Calculated properties

Ag2Sb (Fm-3m), on the lattice of Rh2Sb; HSE06; DOS within ~0.2 eV of E_F 0.244 states/eV per atom; average Fermi velocity 13.92 10⁵ m/s
HfTeSe (C2/m), at 6 GPa; r2SCAN+D3(BJ); DOS within ~0.2 eV of E_F 0.124 states/eV per atom
V6Mo (R-3); r²SCAN; DOS within ~0.2 eV of E_F 1.382 states/eV per atom
NbTaW (Imma); r2SCAN+rVV10; DOS within ~0.2 eV of E_F 0.388 states/eV per atom
HfPt3 (Pm-3m), lattice fixed to that of TiPt3; vdW-DF2; DOS within ~0.2 eV of E_F 0.144 states/eV per atom
Mo2Al3 (P4/m); HSE06; DOS within ~0.2 eV of E_F 0.479 states/eV per atom
Ge6SiC (P3m1), (0001) biaxial strain, ε = +0.75%; LDA; DOS within ~0.2 eV of E_F 0.090 states/eV per atom
ordered In0.25Ga0.75As0.25Sb0.75 (R3m), (0001) biaxial strain, ε = -4.5%; r2SCAN+D3(BJ)+SOC; DOS within ~0.2 eV of E_F 0.050 states/eV per atom
ordered GaP0.25Sb0.75 (Cm), (001) biaxial strain, ε = -0.8%; r²SCAN; DOS within ~0.2 eV of E_F 0.016 states/eV per atom; strain energy 1.231 meV atom⁻¹; average in-plane normal stress (+ tensile, − compressive) -0.948 GPa
ordered Hf1.5Ti0.5CN (Pmm2); LDA+SOC; DOS within ~0.2 eV of E_F 0.232 states/eV per atom
SrPt2ZnIn (I-4m2); LDA; DOS within ~0.2 eV of E_F 0.398 states/eV per atom
Hf2S (P63/mmc), +2.4% uniaxial strain along [11-20]; HSE06; DOS within ~0.2 eV of E_F 0.304 states/eV per atom; strain energy 6.291 meV atom⁻¹; stress along the uniaxial loading direction (positive for tension) 3.983 GPa